Calculated properties

DFT (LDA) predicts that YInAl$_2$N$_4$ (I$\bar{4}$) (biaxial ε$_∥$ = +4.5%, (001) plane) has an E$_{strain}$ of 11.68 meV per atom and a mean biaxial stress (tension positive) of 2.689 GPa.

rigid-ion Morse (force field) predicts that pseudowollastonite-type SrSiO$_3$ (+1.6% (100) biaxial strain, out-of-plane dimension fixed) has an E$_{strain}$ of 3.513 meV per atom and a mean biaxial stress (tension positive) of 2.174 GPa.

SCAN+rVV10 gives t-HfO$_2$ (biaxial ε$_∥$ = +2.4%, (100) plane) an E$_{strain}$ of 10.39 meV per atom and a mean biaxial stress (tension positive) of 6.210 GPa.

PET-MAD-S 1.6+D3(BJ) (machine-learned potential) predicts that Al$_3$B$_2$As$_5$ (Imm2) (biaxial ε$_∥$ = +3%, (100) plane) has an E$_{strain}$ of 21.50 meV per atom and a mean biaxial stress (tension positive) of 5.835 GPa.

WC gives zinc-blende GaN (F$\bar{4}$3m) (biaxial ε$_∥$ = -2.4%, (001) plane) an E$_{strain}$ of 11.71 meV per atom and a mean biaxial stress (tension positive) of -6.505 GPa.

DFT (LDA) predicts that wurtzite CdS (biaxial ε$_∥$ = +4.5%, (0001) plane) has an E$_{strain}$ of 28.43 meV per atom and a mean biaxial stress (tension positive) of 4.171 GPa.

MS1 gives ilmenite-type ZnSiO$_3$ (R$\bar{3}$) (ε_[1$\bar{1}$00] = -2.25%, uniaxial) an E$_{strain}$ of 4.627 meV per atom and a uniaxial stress σ (positive in tension) of -6.887 GPa.

DFT-PBEsol gives BeZnSe$_2$ (P3m1) (ε_[0001] = -1.5%, uniaxial) an E$_{strain}$ of 1.994 meV per atom and a uniaxial stress σ (positive in tension) of -2.117 GPa.

GFN1-xTB (tight binding) predicts that ordered Ge$_{0.5}$Si$_{0.5}$C (P$\bar{4}$m2) (+3% (001) biaxial strain, out-of-plane dimension fixed) has an E$_{strain}$ of 26.42 meV per atom and a mean biaxial stress (tension positive) of 11.27 GPa.

DFT-r2SCAN predicts that LaBiAl$_2$O$_6$ (R3) (biaxial ε$_∥$ = +3%, (0001) plane) has an E$_{strain}$ of 25.74 meV per atom and a mean biaxial stress (tension positive) of 11.94 GPa.

MACE-MPA-0 (machine-learned potential) gives CuGaCl$_4$ (I$\bar{4}$) (biaxial ε$_∥$ = +1%, (001) plane) (remark: doubtful: it relaxed to a cell whose proportions differ from the given one's by over 8%) an E$_{strain}$ of 0.120 meV per atom and a mean biaxial stress (tension positive) of 0.065 GPa.

SCAN+rVV10 predicts that B4PAs2Sb (Pmm2) (-0.5% biaxial strain in the (100) plane) has an E$_{strain}$ of 0.844 meV per atom and a mean biaxial stress (tension positive) of -1.858 GPa.